Calculated properties

Calculations on Si on P's site in zinc-blende GaP in F-43m (charge -1) with r²SCAN yield an isotropic on-site force constant of Si of 14.4 eV/Å². With r²SCAN, we obtain for the point defect Si(Zn) in wurtzite zinc(II) oxide in P6₃mc, #186 (charge state +2) an on-site IFC of Si (softest axis) of 38.1 eV/Å², an on-site force constant of Si along the intermediate principal axis of 39.4 eV/Å² and an on-site spring constant k_max of silicon in the direction of greatest stiffness of 39.4 eV/Å². Calculations on 3C-silicon carbide in F-43m, #216 with GGA-PBEsol yield an isotropic on-site force constant of Si of 25.2 eV/Å². With HSE, we obtain for interstitial Si in alpha-Al2O3 in R-3c (charge +4) an on-site IFC of Si (softest axis) of 33.0 eV/Å², an on-site force constant of Si along the intermediate principal axis of 33.0 eV/Å² and an on-site spring constant k_max of silicon in the direction of greatest stiffness of 51.0 eV/Å². With r²SCAN, we obtain for zinc-blende GeSi in F-43m (ordered model) an isotropic on-site force constant of Si of 13.1 eV/Å². Calculations on the point defect Si(B) in cubic boron nitride (charge state +1) with r²SCAN yield an isotropic on-site force constant of Si of 48.6 eV/Å².